Calculated properties

## tetragonal Nb2Ru3In (P4/mmm, no. 123)
vdW-DF-cx results
DOS within ~0.2 eV of E_F: 0.850 states/eV per atom

## Ru2Cl5I (Amm2), Mn substituting for Ru, 1 in 8
r²SCAN+rVV10 results
a: 5.744 Å
unit-cell parameter b: 10.64 Å
c lattice constant: 6.427 Å
average distance from the impurity site to the 8 nearest atoms: 2.609 Å
atomic volume change ΔΩ/Ω_0: 1.456 %

## monoclinic PdTeO3 (P2_1/m, no. 11), ultrathin sheet, 2L
HISS+SOC results
electron affinity χ: 2.8 eV

## rhombohedral MgY2HfO6 (R3, no. 146)
sX-LDA results
calculated widest DOS gap near the Fermi level E_F: 6.037 eV
calculated energy gap between occupied and unoccupied states: 6.037 eV

## tetragonal Sr2Pt4Zn3In (P-4m2, no. 115), neutral indium on the strontium site, calculated in a cell of 30 atoms
r²SCAN+SOC results
DOS within ~0.4 eV of E_F: 0.337 states/eV per atom

## Zr2Ti3RuN6 (C2/m), C substituting for N (site 1 of 2), 4.17% C
r2SCAN results
remark: doubtful: the cells may differ in a second way, such as a distortion that only some of them made, so their differences needn't come from the stated change
DOS within ~0.4 eV of E_F: 0.503 states/eV per atom

## (110)-oriented tetragonal La2PdGa surface (P4/mmm, no. 123), thickness t = 5.1 Å
TASK results
DOS within ~0.2 eV of E_F: 0.870 states/eV per atom

## rhombohedral CoAuSn6 (R-3, no. 148), palladium-on-gold substitution, 1 out of 4
PBEsol results
substitutional energy: -0.3 eV

## (11-20)-oriented trigonal BaIrAlO6 surface (P312, no. 149), thickness t = 7.6 Å
TM results
ionization potential: 5.7 eV

## monoclinic InGa5Se5S (Cm, no. 8)
HSE06+D3 results
mean interlayer distance: 8.201 Å

## tetragonal BaFeRhP2 (I-4m2, no. 119), neutral barium vacancy, calculated in a cell of 25 atoms
r2SCAN results
maximum displacement of a host atom from its unrelaxed position: 0.227 Å

## hexagonal Ca5Sb3 (P6_3/mcm, no. 193), indium-on-antimony substitution, 1 out of 12
MS-PBEl results
DOS within ~0.4 eV of E_F: 0.269 states/eV per atom